compound  space group  method  average volume per atom [Å³/atom]
Hf3TiSn4O12  Pm  DFT (r2SCAN)  13.9